Relaxed structures from a DFT study of the gas-phase oxidative addition Ru(cymene) + H2S → RuH(cymene)(SH); cymene: p-cymene

They can include metastable forms and fragments. Learned potentials proposed many of the starting structures.

A free molecule (10 C, 16 H, 1 Ru and 1 S atoms, singlet), relaxed in ωB97X-D3(BJ):
28
pbc="F F F"
Ru -0.624 0.249 1.285
C -0.127 3.484 1.367
H 0.277 3.484 2.389
H 0.355 4.3 0.802
H -1.205 3.692 1.422
C 0.127 2.162 0.692
C 1.241 1.355 1.063
H 1.89 1.68 1.877
C 1.392 0.063 0.511
H 2.158 -0.61 0.9
C 0.437 -0.438 -0.426
C 0.56 -1.866 -0.927
H 1.08 -2.425 -0.132
C -0.791 -2.542 -1.167
H -0.643 -3.611 -1.386
H -1.318 -2.104 -2.031
H -1.442 -2.45 -0.284
C 1.437 -1.889 -2.187
H 0.962 -1.319 -3.003
H 2.427 -1.445 -1.998
H 1.585 -2.922 -2.539
C -0.556 0.459 -0.95
H -1.282 0.099 -1.68
C -0.713 1.73 -0.393
H -1.559 2.353 -0.691
H -0.269 -0.31 2.753
S -2.733 -0.343 1.743
H -2.668 -0.836 2.99
